Within CHGNet 0.3.0 (machine-learned potential), rhombohedral Cd1 Se4 Te1 Zn4 (R3m, no. 160) (1.5 GPa) is found to have a min. optical phonon freq. at Γ (imag. as negative) of 18.43 cm^-1.

Within GGA-PBEsol, BeHgZn2S4 (I-42m) is found to have a min. optical phonon freq. at Γ (imag. as negative) of 60.37 cm^-1.

trigonal S2 Se4 Sn3 (P3m1, no. 156) (+1% strain applied along the [0001] axis) was studied in r²SCAN+D3(BJ), where its min. optical phonon freq. at Γ (imag. as negative) equals 18.34 cm^-1.

Within SevenNet-0 (machine-learned potential), cubic Co2 Yb1 (Fd-3m, no. 227) is found to have a min. optical phonon freq. at Γ (imag. as negative) of -66.99 cm^-1.

Within HSE, monoclinic Ag1 Na1 Se4 Y2 (P2/m, no. 10) (-2% strain applied along the [010] axis) is found to have a min. optical phonon freq. at Γ (imag. as negative) of 14.75 cm^-1.

HgMgSe2 (Pmc21) (+3.6% biaxial strain in the (001) plane, other dimensions held) was studied in GGA-PBEsol, where its min. optical phonon freq. at Γ (imag. as negative) equals 24.19 cm^-1.

YScGa2N4 (P4/mmm) was studied in r²SCAN, where its min. optical phonon freq. at Γ (imag. as negative) equals -218.5 cm^-1.

tetragonal Ga1 H5 K2 (P4/mmm, no. 123) was studied in SevenNet-0 (machine-learned potential), where its min. optical phonon freq. at Γ (imag. as negative) equals 80.88 cm^-1.

tetragonal Al7 P1 Sb6 (I-4m2, no. 119) was studied in SevenNet-0 (machine-learned potential), where its min. optical phonon freq. at Γ (imag. as negative) equals 35.36 cm^-1.

Within r²SCAN, triclinic Ga1 In1 Mg1 S2 Te2 (P1, no. 1) is found to have a min. optical phonon freq. at Γ (imag. as negative) of 68.10 cm^-1, an average electronic part of the relative permittivity of 6.358 and a direction-averaged n(0) of 2.522.

tetragonal Cd1 Y1 Zn1 Zr1 (I4/mmm, no. 139) was studied in r²SCAN, where its min. optical phonon freq. at Γ (imag. as negative) equals 63.07 cm^-1.

Within HSE, L12 Mg3In (Pm-3m) is found to have a min. optical phonon freq. at Γ (imag. as negative) of 127.2 cm^-1.

Mg5ZnO6 (P-3m1) (+0.75% biaxial strain in the (0001) plane) was studied in GGA-PBEsol, where its min. optical phonon freq. at Γ (imag. as negative) equals 100.2 cm^-1, its directionally averaged lattice thermal conductivity κ<sub>L</sub> at 300 K equals 12.79 W m⁻¹ K⁻¹, its in-plane (⊥ c) lattice thermal conductivity at 300 K equals 15.35 W m⁻¹ K⁻¹, its phonon thermal conductivity along the c-axis at 300 K equals 7.671 W m⁻¹ K⁻¹ and its Tr(κ<sub>L</sub>)/3 at 300 K with zero isotopic mass variance equals 13.39 W m⁻¹ K⁻¹.

cubic La6 Lu1 O2 Sc1 (Fm-3m, no. 225) ((001) biaxial strain, ε<sub>∥</sub> = +1%, ε<sub>⊥</sub> = 0) was studied in r²SCAN, where its min. optical phonon freq. at Γ (imag. as negative) equals 43.50 cm^-1.

Within r²SCAN, Au2TeS (Cmc21) (remark: doubtful: it relaxed to a cell whose proportions differ from the given one's by over 8%) is found to have a min. optical phonon freq. at Γ (imag. as negative) of 16.82 cm^-1.

rhombohedral ZnIn2S4 (R3m) was studied in LDA, where its min. optical phonon freq. at Γ (imag. as negative) equals 32.77 cm^-1.